Calculated properties

Crystal; Case; Functional; Remark; Initial-state ΔBE(Zn 1s) vs. the Zn mean in the defect-free film [eV]; Initial-state Zn 1s core-level binding energy shift relative to the same atom in the defect-free structure [eV]
a-InGaZnO4 obtained at a quenching rate of 270 K ps⁻¹; "Zn atom (bonded to 4 O; 2.47 Å from the defect) at an O vacancy holding two H (charge +2; as one H on metal and a hydroxyl; the missing O was bonded to 1 In, 1 Ga and 2 Zn; nearest metals Ga at 1.8 Å, Zn at 2.1 Å, In at 2.3 Å, Zn at 2.5 Å and Zn at 3.3 Å)"; r²SCAN; "not checked against measurements; a learned potential made the glass; without the cell's charged background, about 0.2 eV higher per unit of positive charge; with the core hole its sign may differ"; 0.18; -0.04